{"formula": "bare Cu(111) versus β-Si3N4(0001) with 6.0 OH and 6.0 NH per nm²", "case": "initial uptake of tetrakis(tert-butoxo)hafnium with no inhibitor, precursor at 10 Pa", "xc": "transition-state theory on optB88-vdW//r2SCAN+rVV10 (no better than guessing on published processes)", "remark": "r2SCAN+rVV10 missed its lab check on sticking probabilities; first steps on ideal surfaces, not a film's selectivity; the slab has a lower form; this approach missed its lab check on selectivity", "log10 of the uptake rate on Cu(111) over that on hydroxylated Si3N4 (150 °C)": -0.2}